crystal	symmetry	case	measured	functional	remark	result
Ga₂Cu₂Dy	I4/mmm	-	-	DFT (PBEsol)	-	largest local spin magnetic moment μ_spin 4.668 μB
Mn₆Zr₂B	Fm3̄m	spins 120° order	-	DFT (PBEsol)	-	largest local spin magnetic moment μ_spin 1.238 μB; energy relative to the ferromagnetically initialized state 82.10 meV per Mn atom; mean density of states in a window of roughly ±0.2 eV centred on EF 1.653 states/eV per atom
CrOCl	-	sheet, +1% uniaxial strain in its plane, at right angles to a shortest lattice vector	-	hybrid DFT (HSE06)	-	largest local spin magnetic moment μ_spin 2.913 μB
C₁₄H₂₀CuF₁₂N₂O₂	P2/c	-	-	r2SCAN+D3(BJ)-ATM	-	largest local spin magnetic moment μ_spin 0.620 μB
VSn2PtS8	P-3m1	-	-	hybrid DFT (HSE06)	-	largest local spin magnetic moment μ_spin 1.197 μB
spinel Ni₂GeO₄	-	+1.5% uniaxial strain along [110]	unstrained Ni2GeO4 (spinel, Fd-3m): ordered moment = 2.2 μB (for Ni, neutron diffraction)	vdW-DF2	-	largest local spin magnetic moment μ_spin 1.570 μB; energy relative to the unstrained structure 1.340 meV per atom; stress along the uniaxial loading direction (positive for tension) 2.788 GPa
paramontroseite VO2	Pnma	-2% uniaxial strain along [001]	-	hybrid DFT (HSE06)	-	largest local spin magnetic moment μ_spin 0.815 μB
Co₄Ag	I4/m	-	-	DFT (PBEsol)	-	largest local spin magnetic moment μ_spin 1.643 μB
Ta2CrMn3	R-3m	spins 120° order	-	AM05	-	largest local spin magnetic moment μ_spin 0.004 μB
FeSc₃O₆	Cmc2₁	spins alternating (001) planes	-	WC	-	largest local spin magnetic moment μ_spin 3.861 μB
MnK₂GeF₆	R3̄	spins parallel	-	r2SCAN50	-	largest local spin magnetic moment μ_spin 4.688 μB
Al₂Mn	P4/mmm	spins 120° spiral	-	DFT (LDA)	doubtful	largest local spin magnetic moment μ_spin 0.033 μB; energy relative to the ferromagnetically initialized state 12.73 meV per Mn atom
MoV₂SrO₈	C2/m	-1.5% biaxial strain in the (010) plane	-	DFT (PBEsol)	-	largest local spin magnetic moment μ_spin 0.929 μB; energy relative to the unstrained structure 2.374 meV per atom; mean in-plane normal stress in the tension-positive convention -1.520 GPa
beta-NiC₂O₄	-	-	-	DFT (LDA)	-	largest local spin magnetic moment μ_spin 1.508 μB
Pt₃V₂S₆Se₄	P3m1	on the lattice of Nb2Pt3S6Se4	-	HSE06+D3(BJ)	-	largest local spin magnetic moment μ_spin 1.372 μB
HfTi2VO8	C222	+0.8% biaxial strain in the (100) plane	-	SCAN	-	largest local spin magnetic moment μ_spin 0.944 μB